YCuSi (11-20) surface (space group P6_3/mmc, hexagonal), 10.2 Å thick | PBEsol | density of states within about 0.2 eV of the Fermi level: 0.465 states/eV per atom
RhZnSb (110) surface (space group F-43m, cubic), 8.6 Å thick | HSE06 | density of states within about 0.2 eV of the Fermi level: 0.449 states/eV per atom